Calculated properties

With r²SCAN, we obtain for a random substitutional alloy of HfxZr1−xSiO4 (x = 0.625) in I41/amd, no. 141 an energy of mixing of 0.2 meV/atom, an alloy interaction parameter of 0.005 eV per shared site, a crystallographic density Dx of 6.07 g cm⁻³ and a relative excess volume V^E/V_Vegard of 0.0 %.

Calculations on a random substitutional alloy of LaPdxNi1−xGe2 (x = 0.75) in Cmcm, no. 63 with r²SCAN yield an energy of mixing of -0.3 meV/atom, an alloy interaction parameter of -0.005 eV per shared site, a crystallographic density Dx of 7.59 g cm⁻³ and a relative excess volume V^E/V_Vegard of 0.1 %.

With r²SCAN, we obtain for a random substitutional alloy of Cu2Zn0.25Fe0.75SnS4 in I-42m, no. 121 an energy of mixing of -0.3 meV/atom, an alloy interaction parameter of -0.014 eV per shared site, a total spin moment per atom of 0.00 μB/atom, a crystallographic density Dx of 4.55 g cm⁻³ and a relative excess volume V^E/V_Vegard of -0.1 %.

With r²SCAN, we obtain for a random alloy of Ni0.476Co0.524Si2 in Fm-3m an energy of mixing of -46.9 meV/atom, an alloy interaction parameter of -0.565 eV per shared site, a crystallographic density Dx of 5.04 g cm⁻³ and a relative excess volume V^E/V_Vegard of -0.9 %.

With r²SCAN, we obtain for a random substitutional alloy of MgxZn1−xWO4 (x = 0.35) in P2/c, no. 13 an energy of mixing of -0.3 meV/atom, an alloy interaction parameter of -0.007 eV per shared site, a crystallographic density Dx of 7.55 g cm⁻³ and a relative excess volume V^E/V_Vegard of 0.0 %.

Calculations on a random substitutional alloy of CuInxSc1−xO2 (x = 0.367) in R-3m, no. 166 with r²SCAN yield an energy of mixing of 14.1 meV/atom, an alloy interaction parameter of 0.243 eV per shared site, a crystallographic density Dx of 5.27 g cm⁻³ and a relative excess volume V^E/V_Vegard of 0.2 %.

Calculations on a random substitutional alloy of MgxSn1−xO (x = 0.754) in Fm-3m, no. 225 with r²SCAN (remark: The cell didn't keep the structure that is given, since its atoms moved up to 1.7 Å from their sites and it was strained by 6%, so its values are those of a distorted form) yield an energy of mixing of 98.3 meV/atom, an alloy interaction parameter of 1.060 eV per shared site, a crystallographic density Dx of 4.32 g cm⁻³ and a relative excess volume V^E/V_Vegard of 13.9 %.

With r²SCAN, we obtain for a random substitutional alloy of GaP1−xNx (x = 0.033) in P63mc, no. 186 an energy of mixing of 20.7 meV/atom, an alloy interaction parameter of 1.283 eV per shared site, a crystallographic density Dx of 4.18 g cm⁻³ and a relative excess volume V^E/V_Vegard of -0.1 %.

Calculations on a random substitutional alloy of LaVxCo1−xO3 (x = 0.75) in P21/c, no. 14 with r²SCAN+U yield an energy of mixing of -42.0 meV/atom, an alloy interaction parameter of -1.120 eV per shared site, a crystallographic density Dx of 6.56 g cm⁻³ and a relative excess volume V^E/V_Vegard of 0.5 %.

With r²SCAN+rVV10, we obtain for a random substitutional alloy of In0.75Ga6.25Te10 in R32, no. 155 an energy of mixing of 2.4 meV/atom, an alloy interaction parameter of 0.061 eV per shared site, a crystallographic density Dx of 5.49 g cm⁻³ and a relative excess volume V^E/V_Vegard of 0.1 %.

Calculations on a random alloy of Bi0.5Tb1.5S3 in Pnma with r²SCAN+rVV10 yield an energy of mixing of 18.2 meV/atom, an alloy interaction parameter of 0.243 eV per shared site, a crystallographic density Dx of 6.57 g cm⁻³ and a relative excess volume V^E/V_Vegard of -0.8 %.

With r²SCAN+rVV10, we obtain for a random substitutional alloy of Mo(Se1−xTex)2 (x = 0.2575) in R3m, no. 160 an energy of mixing of 11.7 meV/atom, an alloy interaction parameter of 0.092 eV per shared site, a crystallographic density Dx of 6.97 g cm⁻³ and a relative excess volume V^E/V_Vegard of 1.2 %.

Calculations on a random substitutional alloy of ZnxMn1−xV2O4 (x = 0.25) in I41/a, no. 88 with r²SCAN+U yield an energy of mixing of 2.0 meV/atom, an alloy interaction parameter of 0.075 eV per shared site, a crystallographic density Dx of 4.82 g cm⁻³ and a relative excess volume V^E/V_Vegard of 0.1 %.

With r²SCAN, we obtain for a random substitutional alloy of GdxY1−xTaO4 (x = 0.5) in C2/c, no. 15 an energy of mixing of 0.7 meV/atom, an alloy interaction parameter of 0.017 eV per shared site, a total spin moment per atom of 0.00 μB/atom, a crystallographic density Dx of 8.18 g cm⁻³ and a relative excess volume V^E/V_Vegard of 0.0 %.

With r²SCAN, we obtain for a random substitutional alloy of In2O2.812Se0.188 in Ia-3, no. 206 an energy of mixing of 90.3 meV/atom, an alloy interaction parameter of 2.568 eV per shared site, a crystallographic density Dx of 6.96 g cm⁻³ and a relative excess volume V^E/V_Vegard of 0.2 %.

With r²SCAN+U, we obtain for a random alloy of Sr2V0.25Ir0.75O4 in I4/mmm an energy of mixing of -20.2 meV/atom, an alloy interaction parameter of -0.754 eV per shared site, a crystallographic density Dx of 6.89 g cm⁻³ and a relative excess volume V^E/V_Vegard of -0.5 %.

Calculations on a random substitutional alloy of Mg2Si0.743Sn0.257 in Fm-3m, no. 225 with r²SCAN yield an energy of mixing of 12.6 meV/atom, an alloy interaction parameter of 0.198 eV per shared site, a crystallographic density Dx of 2.48 g cm⁻³ and a relative excess volume V^E/V_Vegard of 0.1 %.

With r²SCAN, we obtain for a random alloy of Cu2ZnSi0.875Ge0.125S4 in Pmn21 an energy of mixing of 0.4 meV/atom, an alloy interaction parameter of 0.029 eV per shared site, a crystallographic density Dx of 4.09 g cm⁻³ and a relative excess volume V^E/V_Vegard of 0.0 %.

Calculations on a random substitutional alloy of MoxSn1−xS2 (x = 0.872) in R3m, no. 160 with r²SCAN+rVV10 yield an energy of mixing of 89.6 meV/atom, an alloy interaction parameter of 2.404 eV per shared site, a crystallographic density Dx of 4.83 g cm⁻³ and a relative excess volume V^E/V_Vegard of 0.6 %.

Calculations on a random alloy of Fe0.5Co0.5Si in P213 with r²SCAN yield an energy of mixing of -1.0 meV/atom, an alloy interaction parameter of -0.008 eV per shared site, a total spin moment per atom of 0.00 μB/atom, a crystallographic density Dx of 6.62 g cm⁻³ and a relative excess volume V^E/V_Vegard of -0.2 %.

With r²SCAN+rVV10, we obtain for a random substitutional alloy of ZrSe2.25S0.75 in P21/m, no. 11 an energy of mixing of 7.2 meV/atom, an alloy interaction parameter of 0.051 eV per shared site, a crystallographic density Dx of 5.20 g cm⁻³ and a relative excess volume V^E/V_Vegard of 0.5 %.

Calculations on a random alloy of Nb3In0.25Bi0.75 in Pm-3n with r²SCAN yield an energy of mixing of 4.8 meV/atom, an alloy interaction parameter of 0.102 eV per shared site, a crystallographic density Dx of 10.09 g cm⁻³ and a relative excess volume V^E/V_Vegard of 0.3 %.

Calculations on a random substitutional alloy of Y3Ga0.5Al0.5C in Pm-3m, no. 221 with r²SCAN yield an energy of mixing of -0.8 meV/atom, an alloy interaction parameter of -0.015 eV per shared site, a crystallographic density Dx of 4.71 g cm⁻³ and a relative excess volume V^E/V_Vegard of -0.1 %.

Calculations on a random substitutional alloy of NixCo1−xSi2 (x = 0.762) in Fm-3m, no. 225 with r²SCAN yield an energy of mixing of -34.9 meV/atom, an alloy interaction parameter of -0.576 eV per shared site, a crystallographic density Dx of 4.99 g cm⁻³ and a relative excess volume V^E/V_Vegard of -1.1 %.